Calculated properties

| compound | system | method | remark | result |
|---|---|---|---|---|
| α-cristobalite SiO2(101) with 4.9 single silanols per nm² | reaction O-GaEt2* + H2O2 → O-GaEt(OEt)* + H2O (oxidant's insertion; following O-H* + GaEt3 → O-GaEt2* + C2H6; the grafted Ga is bonded to one O and one OH of the surface), 1.63 nm² cell | HSE06-D3(BJ)//r²SCAN+rVV10 | not checked against measurements | adsorption energy E_ads of the reactant (negative = exothermic) -0.69 eV; overall reaction energy ΔE (isolated reactants → isolated products) -3.61 eV; overall reaction energy at the most favourable site found (isolated reactants → isolated products) -3.87 eV; energy of reaction with all products still adsorbed, relative to the isolated reactants -3.79 eV; E_des of the gas-phase product 0.19 eV |
| mono-F-terminated Ge(110), one F per top-layer Ge | etch step (*Ge)GeF3 + H(g) → *Ge• + GeHF3(g) (H• breaking the last Ge-Ge back bond; once the site has reacted with 2 F2), 1.36 nm² cell | rev-vdW-DF2//r²SCAN+rVV10 | not checked against measurements | E_ads before reaction (negative = bound) -0.05 eV |